Mo₂SBr₂ [#63] by r²SCAN+rVV10 -> exfoliation energy (E_exf) 15.1 meV/Å²
PbGe₂Se₃ [#36] by r²SCAN+rVV10 -> exfoliation energy (E_exf) 31.0 meV/Å²
Ag₂TeBr₆ [#148] by r²SCAN+rVV10 -> exfoliation energy (E_exf) 13.3 meV/Å²
TaIn₂Se₂ [#160] by r²SCAN+rVV10 -> exfoliation energy (E_exf) 43.7 meV/Å²
P2Se2S [C2] by r²SCAN+rVV10 -> exfoliation energy (E_exf) 16.1 meV/Å²
NbHf₂Te₂ [#139] by vdW-DF3-opt2 -> exfoliation energy (E_exf) 29.9 meV/Å²
AlGeTe [#166] by r²SCAN+rVV10 -> exfoliation energy (E_exf) 14.0 meV/Å²
β-SnSe [Cmcm] by r²SCAN+rVV10 -> exfoliation energy (E_exf) 31.2 meV/Å²
CdSb₂S₃I₂ [#12] by r²SCAN+D4 -> exfoliation energy (E_exf) 15.6 meV/Å²